Computed values

Within r²SCAN, an In atom (bonded to 5 O; 3.74 Å from the defect) at an O vacancy holding two H (charge 0; as two H on metals; the missing O was bonded to 3 In; nearest metals In at 1.9 Å, In at 2.2 Å, In at 2.3 Å, Zn at 2.9 Å and Zn at 3.2 Å) in amorphous In-Ga-Zn oxide (In:Ga:Zn = 4:2:3) (remark: such values missed their lab check, which had only other elements; a learned potential made the glass) is found to have a ¹¹⁵In C_Q of 326 MHz and an EFG asymmetry parameter η of 0.19.
Within HSE06, H interstitial in amorphous In-Ga-Zn-O (In:Ga:Zn = 1:3:6) (154-atom model no. 2, E_F = E_CBM, chemical potential from ½H2) (remark: a learned potential made the glass; not checked against measurements) is found to have a formation energy at the most stable site in charge state +1 of -0.87 eV, a defect formation energy at the lowest-energy site (q = -1, only the hydride counted for q = -1) of 0.40 eV and a minimum formation energy across sites in the -1 charge state (O–H configuration with two electrons trapped nearby) of -0.06 eV.